Computed values

isotropic Eliashberg theory in r2SCAN run on tetragonal TiNb2Cu (P4/nmm, tetragonal) finished: Tc (isotropic Migdal–Eliashberg) = 9.7 K
isotropic Eliashberg theory in r2SCAN run on In6Se3S4 (R3) finished: Tc (isotropic Migdal–Eliashberg) = 6.2 K